Computed values

Formula & Space group & Case & Method & Result \\
\hline
vanadium digermanide(100) surface & I4/mmm & 9.7 Å thick layer & HSEsol & density of states within about 0.2 eV of the Fermi level 0.461 states/eV per atom \\
Ba$_2$WO$_3$F$_4$ & Cc & Br-for-F substitution (BrF) (site 3 of 4), 1 in every 16 substituted & HSE06 hybrid DFT & lattice constant a 11.56 Å; lattice constant b 9.572 Å; lattice constant c 7.274 Å; mean distance from the doped site to its 8 nearest neighbours 3.160 Å; change in volume per atom 3.744 % \\